Task: estimate the PBE result for trigonal Mg3CdZn2O6 in P3m1 ((0001) biaxial strain, ε = -1%).
Answer: computed Eg^dir 0.817 eV

Q: What does HSE06 give for trigonal SiSe2 in P3221?
A: The computed Eg^dir is 2.514 eV.

Q: What does HSE06 give for cubic ordered BaZr0.5Ti0.5O3 in Fm-3m (uniaxial strain ∥ [001]: +2%)?
A: The computed Eg^dir is 3.868 eV.

Task: estimate the GW (G0W0@PBE) result for cubic perovskite CsCaF3.
Answer: computed Eg^dir 10.21 eV